{"compound": "a free-standing (100) film of 6 cation layers cut from polar orthorhombic (Pca21) ZrO2", "system": "polar axis c, 1×2 cell, bare, doped with 1 Be for Zr and 1 O vacancy per 51 Å² cell, dopants in the second cation layer", "method": "r2SCAN+rVV10", "remark": "not checked against measurements", "mean effective coordination number of Be": 3.9, "mean bond length of Be [Å]": 1.667, "mean Bader charge of Be [e]": 1.74, "shortest distance from Be to O vacancy [Å]": 3.15, "mean change in the bond vectors far from the dopants [Å]": 0.02}